Calculated properties

Within DFT (r2SCAN), the YGeBi(0 0 1) surface [No. 63] (6.2-Å-thick slab) is found to have a γ_surf of 0.82 J/m². Within DFT-PBEsol, intermetallic TiMoCu [No. 129] is found to have a DOS within ~0.4 eV of E_F of 0.575 states/eV per atom. Within DFT (r2SCAN), the point defect Hg_Al (site 4 of 6) in intermetallic Ru₂NiAgAl₆ [No. 5] (substituted fraction x = 1/18) is found to have a ΔE_sub of 2.05 eV. intermetallic NiAgAl₃ [No. 160] was studied in BEEF-vdW, where its DOS within ~0.2 eV of E_F equals 0.450 states/eV per atom. Within DFT-PBEsol, Ga₁₉Pb₂N₉P₁₂ [No. 1] (near configuration) (remark: doubtful: the cells may differ in a second way, such as a distortion that only some of them made, so their differences needn't come from the stated change) is found to have a pair interaction energy (negative = attractive) of -2.636 eV. the intermetallic Ta₅VMo₄(1 1 0) surface [No. 123] (4.5-Å-thick slab) was studied in DFT (r2SCAN), where its electron work function equals 4.51 eV. A 2D sheet of YSI [No. 59] (2L) was studied in r²SCAN+D3(BJ) (remark: doubtful), where its conduction-band effective mass equals 0.59 mₑ. Within DFT-PBEsol, BaGa2Ge2 [I4/mmm] is found to have an average volume per atom of 22.7 Å^3/atom.